DFT results

| Formula | Space group | Method | Result |
|---|---|---|---|
| Fr2 Mg2 Po3 | #12 | r2SCAN+rVV10 shifted to the HSE06 gap | static refractive index n(0) 2.36; high-frequency dielectric constant 5.56; n at 589 nm 2.65; static electronic birefringence 0.017; birefringence Δn at 589 nm 0.184; photon energy at which the direct absorption coefficient reaches 1 μm⁻¹ 2.07 eV |
| Au1 Mg3 Pd1 | #63 | DFT (r2SCAN) | energy width ΔE of the hyperbolic window 0.00 eV; average imaginary part of the interband relative permittivity (800–2500 nm) 39 |
| In2 Nb1 Zr1 | #123 | DFT (r2SCAN) | electric field gradient V_zz at Zr 6.61 ×10²¹ V/m²; zirconium electric field gradient (EFG) asymmetry parameter 0.00; magnitude of e²qQ/h at the Zr site 28.1 MHz; highest pure quadrupole resonance frequency of zirconium 8.43 MHz; electric field gradient V_zz at Nb 5.54 ×10²¹ V/m²; niobium electric field gradient (EFG) asymmetry parameter 0.00 |
| K3 O8 Ta2 Y1 | #164 | DFT (r2SCAN) | cohesive energy per atom with spin-orbit coupling (SOC) 6.07 eV/atom |
| RbBa2Ni2F9 | R3m | r2SCAN+U | electron effective mass m* 11.00 mₑ |
| VRuRh | P63/mmc | DFT (r2SCAN) | volume per atom 13.5 Å³ per atom |
| Ba3 Ga4 Zn4 | #71 | DFT (r2SCAN) | 5d-projected local density of states at the Fermi level per eV per barium atom 0.80; 3d-projected local density of states at the Fermi level per eV per zinc atom 0.014; 4s-projected local density of states at the Fermi level per eV per gallium atom 0.029; 4p-projected local density of states at the Fermi level per eV per gallium atom 0.95 |
| Fe4 Zn1 Zr1 | #216 | DFT (r2SCAN) | reflectance at a wavelength of 450 nm 46 %; reflectance at a wavelength of 550 nm 58 %; reflectance at a wavelength of 633 nm 55 %; reflectance at a wavelength of 650 nm 55 % |